At the hybrid DFT (HSE06) level, HfMo$_{2}$ (space group Fd$\bar{3}$m) (remark: without LO-TO splitting) shows a highest Γ-point phonon frequency of 334 cm-1.

According to MEAM (force field), MnFe$_{6}$Co (space group Pmm2) (remark: without LO-TO splitting) has a highest Γ-point phonon frequency of 298 cm-1.

According to DFT (PBEsol), CaPt4In2Sn (space group R-3m) (remark: without LO-TO splitting) has a highest Γ-point phonon frequency of 228 cm-1.

At the PET-OMat-S (machine-learned potential) level, Ti$_{4}$Ni$_{5}$Ga (space group P4/mmm) (remark: without LO-TO splitting) shows a highest Γ-point phonon frequency of 284 cm-1.